Compound, Symmetry, System, Theory, Result
Ca2Al3Si(10-17) slab, R-3m, -, r2SCAN, electron work function 3.21 eV
Sr2CuGeSi2, Fmmm, (111) surface, PBEsol, surface energy σ 0.92 J/m²